DFT results

Crystal	Space group	Case	Functional	Remark	Isotropic ⁶⁹Ga hyperfine coupling a [MHz]	Axial ⁶⁹Ga hyperfine coupling b (A∥ = a + 2b) [MHz]
wurtzite gallium nitride	P6_3mc	P–H complex (P_N–H_i), charge 0, spin 1/2, about Cs symmetry, nucleus: Ga with 3 N at 1.93 to 1.94 Å and 1 P at 2.27 Å, 3.95 Å from the atom with the most spin	DD-PBE0 on HSE06 geometries	this charge is never the stable one; the isotropic part lacks core polarization	668	47.3
beta-gallium oxide	C2/m	F–vacancy complex (F_O–V_Ga), charge -1, spin 1/2, on the Ga site with 4 O at a mean 1.84 Å and the O site with 3 Ga at a mean 1.91 Å, about Cs symmetry, nucleus: Ga with 6 O at 1.91 to 2.09 Å, 1.97 Å from the atom with the most spin, mean of 2 alike	DD-PBE0 on HSE06 geometries	the isotropic part lacks core polarization	-85.1	-0.73
monoclinic IGZO (InGaZnO4)	P2/m	Zn monovacancy (V_Zn), Ga and Zn ordered in rows, charge +1, spin 1/2, about C1 symmetry, nucleus: Ga with 5 O at 1.86 to 2.07 Å, 2.88 Å from the atom with the most spin	DD-PBE0 on HSE06 geometries	the state is in doubt; the isotropic part lacks core polarization	-30.5	0.55
zinc-blende GaAs	F-43m	vacancy of As next to interstitial H, charge -1, spin 1/2, about C1 symmetry, nucleus: Ga with 3 As at 2.48 to 2.50 Å and 1 H at 2.56 Å, with the most spin	HSE	this charge is never the stable one; the isotropic part lacks core polarization	2285	69.5